{"compound": "InGaS3", "space_group": "P21/m", "method": "optB88-vdW", "hole mass (harmonic mean over directions) [m_e]": 0.871}